Relaxed structures from a DFT study of the reaction SiHCl3* → SiCl3* + H* on Si-terminated MnP-type RhSi(011) (axes b < a < c) precovered with 3.8 CH2CHCH2 per nm²

They can include metastable forms and reference structures, such as a clean host or a free molecule. Learned potentials proposed many of the starting structures, and made any amorphous part.

A slab (C18H30Rh48Si48), relaxed in rev-vdW-DF2 with the first 48 atoms held:
144
Lattice="13.2151 0 0 -5.5688 11.9845 0 0 0 25" pbc="T T F"
Si 12.645 1.027 6
Si 5.431 1.414 6
Si 7.949 4.023 6
Si 0.735 4.41 6
Si 3.253 7.019 6
Si 9.255 7.406 6
Si -1.443 10.016 6
Si 4.559 10.403 6
Rh 10.353 0.718 6.726
Rh 1.421 2.201 6.726
Rh 5.657 3.714 6.726
Rh 9.94 5.197 6.726
Rh 0.961 6.71 6.726
Rh 5.244 8.194 6.726
Rh -3.735 9.707 6.726
Rh 0.548 11.19 6.726
Rh 3.475 0.243 6.992
Rh 7.711 1.756 6.992
Rh -1.221 3.239 6.992
Rh 3.015 4.752 6.992
Rh 7.298 6.235 6.992
Rh -1.681 7.748 6.992
Rh 2.602 9.231 6.992
Rh 6.838 10.744 6.992
Si 3.701 2.543 7.718
Si 9.702 2.93 7.718
Si -0.995 5.539 7.718
Si 5.006 5.926 7.718
Si 7.524 8.535 7.718
Si 0.31 8.922 7.718
Si 2.828 11.531 7.718
Si -4.386 11.918 7.718
Si 0.161 2.173 8.795
Si 6.162 2.559 8.795
Si 8.68 5.169 8.795
Si 1.466 5.556 8.795
Si 3.984 8.165 8.795
Si -3.23 8.552 8.795
Si -0.712 11.161 8.795
Si 5.289 11.548 8.795
Rh 6.848 0.35 9.521
Rh 11.084 1.863 9.521
Rh 2.152 3.346 9.521
Rh 6.388 4.859 9.521
Rh -2.544 6.343 9.521
Rh 1.692 7.856 9.521
Rh 5.975 9.339 9.521
Rh -3.004 10.852 9.521
Rh 4.23 1.386 9.726
Rh 8.434 2.936 9.709
Rh -0.459 4.388 9.714
Rh 3.744 5.922 9.713
Rh 8.057 7.374 9.703
Rh 3.36 10.383 9.716
Rh 7.566 11.933 9.692
Rh -0.943 8.955 9.764
Si 8.245 9.714 10.404
Si 9.114 0.727 10.459
Si 1.945 1.075 10.497
Si 4.426 3.707 10.472
Si 10.464 4.067 10.479
Si -0.286 6.707 10.462
Si 5.762 7.07 10.49
Si 1.067 10.09 10.501
Si 5.645 0.398 11.706
Si 11.636 0.824 11.718
Si 0.972 3.406 11.714
Si 6.944 3.812 11.737
Si 9.494 6.368 11.734
Si 2.333 6.767 11.668
Si 4.752 9.389 11.714
Si -2.438 9.787 11.717
Rh 6.809 10.551 12.095
Rh 7.712 1.581 12.181
Rh -1.376 3.171 12.197
Rh 3.049 4.569 12.195
Rh 7.144 6.167 12.205
Rh -1.687 7.544 12.217
Rh 2.417 9.146 12.208
Rh 3.278 0.154 12.258
Rh 8.824 8.569 12.327
Rh 0.679 1.138 12.437
Rh 4.992 2.585 12.426
Rh 9.21 4.113 12.436
Rh 0.316 5.591 12.425
Rh 4.127 11.584 12.4
Rh 4.548 7.135 12.484
Rh -0.21 10.114 12.572
Si 0.542 7.885 13.01
Si 6.581 8.359 13.22
Si -4.314 10.884 13.194
Si 1.903 11.35 13.247
Si 9.906 1.928 13.283
Si 2.693 2.333 13.291
Si 5.236 4.906 13.311
Si -1.969 5.268 13.297
C -1.103 10.589 14.721
H -1.499 11.607 14.719
H -1.815 9.769 14.829
C 0.227 10.363 15.014
H 7.707 4.605 15.144
C 1.292 11.396 15.082
C 9.971 1.736 15.205
C 2.434 2.607 15.186
C 5.524 4.915 15.222
C -1.913 5.347 15.23
C 6.825 8.796 15.232
C -4.611 10.611 15.239
H 6.47 0.422 15.285
H 2.501 3.706 15.304
H 0.525 9.347 15.29
C 8.169 9.264 15.349
H 11.303 0.007 15.398
H 9.061 1.156 15.436
H 8.954 8.501 15.384
H 1.414 2.301 15.469
H -0.835 5.341 15.473
H 5.523 5.994 15.463
H 6.029 9.517 15.46
H 7.87 11.393 15.458
H 10.873 4.394 15.573
C 11.181 1.048 15.723
H 4.515 2.12 15.716
H 9.849 2.731 15.66
C 6.798 4.282 15.673
H 4.656 4.471 15.735
H 6.653 7.813 15.69
H -3.619 10.825 15.654
H 9.519 6.485 15.802
H 2.086 11.146 15.8
C -2.601 6.495 15.868
C 3.473 1.915 15.997
C 12.109 1.6 16.515
C -1.99 7.508 16.497
C 6.902 3.364 16.642
H -0.902 7.537 16.597
H -0.245 1.033 16.871
H -1.183 2.637 16.854
H 7.867 2.939 16.923
C 3.244 1.056 16.998
H -2.549 8.325 16.958
H 6.029 3.022 17.203
H 2.229 0.818 17.328
H 4.064 0.57 17.53
